Crystal; Space group; System; Functional; Remark; Result
BaF₂ (111) surface; -; reaction Ba(HCOO)* + F* + HCOOH(g) → Ba(HCOO)2* + HF(g) at a top Ba atom (originally bonded to 7 F), 1.48 nm² surface cell; r²SCAN+rVV10; not checked against measurements; reaction energy of the ligand's uptake 0.15 eV
amorphous oxide of Ga and Zn in the atomic ratio 1:2; -; "O atom (bonded to 1 Ga and 3 Zn; 2.74 Å from the defect) at interstitial H (charge -1; as H on metal; nearest metals Zn at 1.6 Å, Zn at 1.7 Å, Zn at 2.0 Å, Zn at 2.7 Å and Zn at 3.4 Å)"; DFT-r2SCAN; "not checked against measurements; a learned potential made the glass; usually not the lowest form at this charge; without the cell's charged background, about 0.2 eV higher per unit of positive charge; with the core hole its sign may differ"; "initial-state O 1s binding-energy shift (relative to its element's mean in the defect-free film) -0.35 eV; initial-state O 1s binding-energy shift (relative to the same atom without the defect) -0.35 eV"
Ru; Fm-3m; compressed along the [111] axis, cell otherwise free to relax; RPBE; "not checked against measurements; in r2SCAN an instability sets in before the peak"; "ideal compressive strength (first peak of the true stress) 88.1 GPa; engineering compressive strain at the peak stress 14 %"
C at a subsurface interstitial site of the Ni/Si-terminated NiSi(010) surface; -; b<a<c axes, C at 1.7 atoms per nm², lowest-energy site in the 0–2.15 Å depth range; RPBE on rescaled rev-vdW-DF2 geometries; "the same calculation in rev-vdW-DF2 missed its lab check on pure metals; a host atom moved far off its site"; "absorption energy (C taken from gaseous CH4 minus 2 H2, negative if exothermic) 2.78 eV; energy relative to C on the surface 0.70 eV"